Computed values

PBE0-D3(BJ)//ωB97X-D3(BJ) run on the gas-phase ion-pair formation e⁻ + SiH3(CH2tBu) → SiH3⁻ + CH2tBu⁺ (rearranged) + e⁻ (remark: not checked against measurements) finished: 0 K thermochemical threshold energy = 8.57 eV